Computed values

crystal	system	theory	remark	¹⁷O quadrupole coupling C_Q (eQV_zz/h) [MHz]	quadrupole asymmetry parameter η
InGaZnO₄ in the amorphous phase	O atom (bonded to 1 In, 1 Ga and 2 Zn; 3.42 Å from the defect) at an O vacancy (charge 0; the missing O was bonded to 1 Ga and 2 Zn; nearest metals Zn at 1.6 Å, Ga at 1.7 Å, Zn at 1.8 Å, Zn at 2.7 Å and Zn at 3.3 Å)	r2SCAN meta-GGA	such values missed their lab check; a learned potential made the glass	2.85	0.29